Simulation summary

C26H26O8 [P-1, triclinic]
functional: HSE06
calculated E_g (direct): 3.90 eV
calculated band gap including spin-orbit coupling: 3.90 eV

Li3ScSe3 [R-3, rhombohedral]
functional: HSE06
calculated E_g (direct): 3.24 eV
calculated band gap including spin-orbit coupling: 2.79 eV